First-principles data

According to scalar-relativistic r²SCAN, the Br + Cs system (two neutral atoms in free space) (pair potential normalized to the Coulomb repulsion of the bare nuclei, lowest electronic state obtained) (remark: not checked against measurements) has a screening function (2.2 Å apart) of 2.77e-05, a screening function (2.4 Å apart) of -0.000186 and a screening function (2.6 Å apart) of -0.000322.